α-cristobalite SiO2(101) with 2.4 OSiMe3 and 2.4 OH per nm², recoil ejection of OH from the surface, kick along the outward normal to the group OH as a whole, which has 1 O-Si bond to the surface and whose O lies 4.38 Å below the highest atom, 1.63 nm² cell at 0 K; RPBE on r2SCAN geometries (remark: not checked against measurements); energy required to fully detach neutral OH without re-optimisation of either fragment 5.58 eV
bare amorphous InGaZnO4, recoil ejection of O from the surface, kick along the outward normal to the O atom, which has 1 O-Zn and 2 O-Ga bonds to the surface and lies 0.90 Å below the highest atom, 1.16 nm² cell at 0 K; r2SCAN+rVV10 on r2SCAN geometries (remark: not checked against measurements; a learned potential made the glass); single-point removal energy of neutral O with no geometry optimization 7.41 eV
initially bare cubic TaN(100), then modified (added O: 7.8 per nm²), recoil ejection of O from the surface, O recoil perpendicular to and away from the surface, outermost site, 2 O–Ta surface bonds, cell area 0.77 nm², 0 K; RPBE on r2SCAN geometries (remark: not checked against measurements; may be of another electronic state than r2SCAN's); single-point removal energy of neutral O with no geometry optimization 8.89 eV
pristine Al(100) after an uptake of 3.1 Cl atoms nm⁻², recoil ejection of AlCl from the surface, kick along the outward normal to the group fragment of 1 Al and 1 Cl as a whole, which has 1 Al-Al and 2 Al-Cl bonds to the surface and whose Al lies 1.87 Å below the highest atom, 1.27 nm² cell at 0 K; PBEsol on r2SCAN geometries (remark: the same calculation in r2SCAN missed its lab check on differences between elements' cohesive energies); frozen-atom removal energy (to take neutral fragment of 1 Al and 1 Cl far away with every atom frozen) 2.95 eV